crystal, symmetry, theory, remark, result, experiment
orthorhombic ordered In₀.₈Ga₀.₂Sb₀.₈P₀.₂, Imm2, PET-OMAD-S (machine-learned potential), -, modulus of rigidity (Hill average) 19.77 GPa; aggregate Young's modulus Y (VRH) 51.72 GPa; maximum zone-centre vibrational frequency of the computational cell 291.4 1/cm; In₄GaP₅–In₄GaSb₅ mixing energy (Imm2 endmembers as reference) 32.98 meV/atom, -
InGaAlAs3, Imm2, MACE-MPA-0 (machine-learned potential), -, modulus of rigidity (Hill average) 26.67 GPa; aggregate Young's modulus Y (VRH) 70.00 GPa; Poisson's ratio (Hill) 0.312; empirically estimated Vickers hardness 4.028 GPa; aggregate compressional wave velocity VP 4.540 km s⁻¹; transverse acoustic velocity vT in polycrystalline form 2.372 km s⁻¹, -
tetragonal ordered InAs₀.₅P₀.₅, P4̄m2, r2SCAN, -, modulus of rigidity (Hill average) 31.53 GPa; InAs–InP mixing energy (F4̄3m endmembers as reference) 5.528 meV/atom; Poisson's ratio (Hill) 0.285; aggregate compressional wave velocity VP 4.519 km s⁻¹; transverse acoustic velocity vT in polycrystalline form 2.476 km s⁻¹; Debye temperature (elastic) 273.7 K, -
Ge-I, -, PET-OMat-S (machine-learned potential), -, modulus of rigidity (Hill average) 41.73 GPa; aggregate Young's modulus Y (VRH) 100.1 GPa; elastic modulus C11 96.02 GPa; elastic modulus C12 35.33 GPa; elastic modulus C44 51.66 GPa; Poisson's ratio (Hill) 0.200, "shear modulus 54.5 GPa (isotropic aggregate from single-crystal data), Young's modulus 133 GPa (single crystal, 298 K, whisker, along its axis), C11 129 GPa (single crystal, 300 K), C12 48.3 GPa (diamond, 300 K), C44 67.1 GPa (single crystal, 298 K), Poisson's ratio 0.278 (diamond cubic, 125 to 375 K)"
cubic Cd3 Li1, Pm3̄m, MACE-MPA-0 (machine-learned potential), -, modulus of rigidity (Hill average) 15.32 GPa; aggregate Young's modulus Y (VRH) 40.29 GPa; alloy formation energy referenced to the Fm3̄m phases of lithium and cadmium -178.1 meV/atom; Poisson's ratio (Hill) 0.315; aggregate compressional wave velocity VP 2.864 km s⁻¹; transverse acoustic velocity vT in polycrystalline form 1.488 km s⁻¹, -
Mo2Co, I4/mcm, EAM (force field), -, modulus of rigidity (Hill average) 126.9 GPa; aggregate Young's modulus Y (VRH) 326.1 GPa; elastic modulus C11 415.5 GPa; elastic modulus C12 192.5 GPa; elastic modulus C13 169.6 GPa; elastic modulus C33 380.1 GPa, -
trigonal Ag1 Co1 Sb2, P3̄m1, SevenNet-0 (machine-learned potential), -, modulus of rigidity (Hill average) 24.27 GPa; aggregate Young's modulus Y (VRH) 67.09 GPa; elastic modulus C11 138.6 GPa; elastic modulus C12 90.65 GPa; elastic modulus C13 69.13 GPa; elastic modulus C33 125.6 GPa, -
orthorhombic Cl8 Li5 Mn1 Na1, Immm, MACE-MPA-0 (machine-learned potential), -, modulus of rigidity (Hill average) 16.57 GPa; aggregate Young's modulus Y (VRH) 41.87 GPa; maximum zone-centre vibrational frequency of the computational cell 358.4 1/cm; Na₆MnCl₈–Li₆MnCl₈ mixing energy (Fm3̄m endmembers as reference) 8.438 meV/atom; Poisson's ratio (Hill) 0.263; aggregate compressional wave velocity VP 4.810 km s⁻¹, -
monoclinic ordered Mg₀.₆Zn₀.₄O, C2/m, rigid-ion Morse (force field), -, modulus of rigidity (Hill average) 105.5 GPa; aggregate Young's modulus Y (VRH) 263.8 GPa; Poisson's ratio (Hill) 0.251; aggregate compressional wave velocity VP 7.926 km s⁻¹; transverse acoustic velocity vT in polycrystalline form 4.571 km s⁻¹; Debye temperature (elastic) 717.7 K, -
TaWC, P3m1, PET-MAD-S 1.6 (machine-learned potential), -, modulus of rigidity (Hill average) 129.0 GPa; aggregate Young's modulus Y (VRH) 337.2 GPa; elastic modulus C11 473.5 GPa; elastic modulus C12 185.1 GPa; elastic modulus C13 203.8 GPa; elastic modulus C33 493.2 GPa, -
monoclinic Ga2 Li3 Na3 Zn1, Cm, PET-OMat-S (machine-learned potential), doubtful, modulus of rigidity (Hill average) 6.16 GPa; aggregate Young's modulus Y (VRH) 16.71 GPa; maximum zone-centre vibrational frequency of the computational cell 295.9 1/cm; Na₆ZnGa₂–Li₆ZnGa₂ mixing energy (C2/m endmembers as reference) 46.19 meV/atom; Poisson's ratio (Hill) 0.356; aggregate compressional wave velocity VP 3.368 km s⁻¹, -
orthorhombic ordered Sn₀.₅Ge₀.₅O₂, Cmmm, MACE-MPA-0 (machine-learned potential), -, modulus of rigidity (Hill average) 103.2 GPa; aggregate Young's modulus Y (VRH) 262.2 GPa, -
Nb12Al2GaSn, Fm-3, PET-MAD-S 1.6 (machine-learned potential), -, modulus of rigidity (Hill average) 49.71 GPa; aggregate Young's modulus Y (VRH) 132.6 GPa; maximum zone-centre vibrational frequency of the computational cell 279.4 1/cm; Nb₆AlGa–Nb₆AlSn mixing energy (Pm3̄ endmembers as reference) -2.716 meV/atom; Poisson's ratio (Hill) 0.333; aggregate compressional wave velocity VP 5.014 km s⁻¹, -
trigonal Al5 As1 Ga1 N4 P1, P3, PBE+D3, -, modulus of rigidity (Hill average) 74.58 GPa; aggregate Young's modulus Y (VRH) 187.3 GPa; maximum zone-centre vibrational frequency of the computational cell 721.5 1/cm; Poisson's ratio (Hill) 0.256; empirically estimated Vickers hardness 11.26 GPa; aggregate compressional wave velocity VP 7.881 km s⁻¹, -
La3Rh3SnSb2, Amm2, MACE-MPA-0 (machine-learned potential), -, modulus of rigidity (Hill average) 33.86 GPa; aggregate Young's modulus Y (VRH) 90.42 GPa; maximum zone-centre vibrational frequency of the computational cell 169.8 1/cm; LaRhSn–LaRhSb mixing energy (P6̄2m endmembers as reference) -5.060 meV/atom; Poisson's ratio (Hill) 0.335; aggregate compressional wave velocity VP 3.979 km s⁻¹, -
MgAl7, P-6m2, MEAM (force field), -, modulus of rigidity (Hill average) 27.90 GPa; aggregate Young's modulus Y (VRH) 73.72 GPa; maximum zone-centre vibrational frequency of the computational cell 321.3 1/cm; alloy formation energy referenced to the P63/mmc phases of magnesium and aluminum 4.548 meV/atom; Poisson's ratio (Hill) 0.321; aggregate compressional wave velocity VP 6.452 km s⁻¹, -